compound  space group  system  theory  remark  result
Co2AlSi  P4/mmm  (110) surface, 3.8 Å film  PBEsol  -  work function φ 4.8 eV
Pt$_2$YCa  -  thin film exposing the (110) face, about 10 Å thick (on the ordered crystal's own axes), with Ba for the outermost Ca  HSE06  -  calculated energy gap 0.0 eV
NiCo$_3$Ru$_2$  Pm, no. 6  neutral boron interstitial, 36-atom cell, from the pure elements  PET-OMat-S (machine-learned potential)  -  formation enthalpy 0.6 eV
Hf2O  Pnnm  -  r2SCAN  -  calculated energy gap 0.0 eV
Sc5As3  P63/mcm  neutral Sc vacancy (8-fold site), 48-atom cell, Sc-rich  HSE06  doubtful: it includes the strain energy of another functional's geometry  formation enthalpy 0.6 eV
InPd$_4$La$_2$Ge$_3$  P-4m2, no. 115  -  BLYP  -  density of electronic states g(E) within roughly 0.4 eV on either side of the Fermi level 0.601 states/eV per atom
Zn$_2$RhTi$_3$  P4mm, no. 99  neutral carbon interstitial, 24-atom cell, from the pure elements  BEEF-vdW  -  formation enthalpy 0.0 eV
Ge$_2$Sb$_4$S$_3$Te$_5$  Cm, no. 8  aluminum atom occupying a germanium lattice site (site 2 of 2), 1 in 6  r2SCAN  doubtful: the moment doesn't fit the electron count, so bands are partly filled on this k-mesh  net spin magnetization integrated over the cell 0.778 Bohr magnetons; maximum local spin moment 0.147 Bohr magnetons
ZnCuAgY$_3$Mg$_3$  P3, no. 143  -  HSE03  -  density of electronic states g(E) within roughly 0.4 eV on either side of the Fermi level 0.733 states/eV per atom
MnRbCs$_2$O$_4$  Imm2, no. 44  (100) surface, 12.5 Å film  PBEsol  -  total magnetic moment per atom 0.2 μ_B/atom
Pd3Al  I4/mcm  (101) surface, 4.4 Å film  r²SCAN+SOC  doubtful: it includes the strain energy of another functional's geometry  surface energy per unit area 1.5 J/m2
PtFe$_8$  I4/mmm, no. 139  (100) surface, 17.1 Å film  PBEsol  -  surface energy per unit area 2.8 J/m2
Sn2PtS6  -  neutral Sn-on-S antisite (next to 3 Sn) in a sheet, 27-atom cell  HSE06  doubtful  EA 5.3 eV
Pd$_2$Nb  Immm, no. 71  (010) surface, 5.9 Å film  HSE06  doubtful: it includes the strain energy of another functional's geometry  surface energy per unit area 2.5 J/m2
Ga$_2$Ta$_3$Zr  Fmm2, no. 42  (110) surface, 8.9 Å film  BEEF-vdW  -  work function φ 4.2 eV
TlMgCsF$_4$  I4mm, no. 107  neutral thallium antisite on the cesium site, 35-atom cell  LDA  -  calculated widest gap in the density of states around E$_F$ 4.104 eV; calculated energy gap between occupied and unoccupied states 4.104 eV